First-principles data

With r2SCAN meta-GGA, we obtain for the hafnium zirconium nickel germanide Hf2ZrNi4Ge4 (space group Immm) an imaginary part of the interband dielectric function at 0.5 eV of 46, an imaginary part of the interband dielectric function at 0.75 eV of 32, an imaginary part of the interband dielectric function at 1 eV of 29, an imaginary part of the interband dielectric function at 1.25 eV of 29, an imaginary part of the interband dielectric function at 1.5 eV of 25 and an imaginary part of the interband dielectric function at 2 eV of 20. Calculations on intermetallic Nb3Rh4In (space group Pmma) with r2SCAN meta-GGA yield an imaginary part of the interband dielectric function at 0.5 eV of 109, an imaginary part of the interband dielectric function at 0.75 eV of 77, an imaginary part of the interband dielectric function at 1 eV of 58, an imaginary part of the interband dielectric function at 1.25 eV of 43, an imaginary part of the interband dielectric function at 1.5 eV of 33 and an imaginary part of the interband dielectric function at 2 eV of 27. Calculations on the gold indium arsenide AuInAs2 (space group P2/m) with r2SCAN meta-GGA yield an imaginary part of the interband dielectric function at 0.5 eV of 49, an imaginary part of the interband dielectric function at 0.75 eV of 50, an imaginary part of the interband dielectric function at 1 eV of 42, an imaginary part of the interband dielectric function at 1.25 eV of 34, an imaginary part of the interband dielectric function at 1.5 eV of 27 and an imaginary part of the interband dielectric function at 2 eV of 25. With r2SCAN meta-GGA, we obtain for intermetallic In3Sn2 (space group Immm) an imaginary part of the interband dielectric function at 3 eV of 6.3 and an imaginary part of the interband dielectric function at 5 eV of 1.3. With r2SCAN meta-GGA, we obtain for NdIr3 (space group R-3m) an imaginary part of the interband dielectric function at 3 eV of 19 and an imaginary part of the interband dielectric function at 5 eV of 8.3. Calculations on the lanthanum aluminum oxide La3AlO (space group Pm-3m) with r2SCAN+rVV10 yield an imaginary part of the interband dielectric function at 0.5 eV of 29, an imaginary part of the interband dielectric function at 0.75 eV of 35, an imaginary part of the interband dielectric function at 1 eV of 25, an imaginary part of the interband dielectric function at 1.25 eV of 26, an imaginary part of the interband dielectric function at 1.5 eV of 28 and an imaginary part of the interband dielectric function at 2 eV of 19. Calculations on B1 zinc(II) selenide with r2SCAN meta-GGA yield an imaginary part of the interband dielectric function at 3 eV of 7.9 and an imaginary part of the interband dielectric function at 5 eV of 10. With r2SCAN meta-GGA, we obtain for the gold gallium germanide Au4GaGe (space group P2/m) an imaginary part of the interband dielectric function at 0.5 eV of 115, an imaginary part of the interband dielectric function at 0.75 eV of 75, an imaginary part of the interband dielectric function at 1 eV of 49, an imaginary part of the interband dielectric function at 1.25 eV of 37, an imaginary part of the interband dielectric function at 1.5 eV of 26 and an imaginary part of the interband dielectric function at 2 eV of 20.